compound  space group  method  energy spacing of the two uppermost valence bands [eV]
KFr$_2$H$_3$  Immm, No. 71  r2SCAN+rVV10  0.23
TbCsTe$_2$  P6$_3$/mmc, No. 194  r2SCAN+rVV10  0.00